compound; symmetry; method; remark; enthalpy of formation [eV/atom]
HfSnS2Te2; P3m1; r²SCAN; doubtful: it includes the strain energy of another functional's geometry; -0.72
HgCa3F8; Pm-3m; PET-MAD-S 1.6 (machine-learned potential); -; -3.61
Zn2Co2Ge; P-3m1; r2SCAN-L; -; -0.02
AlNiWTi; F-43m; GGA-PBEsol; -; -0.05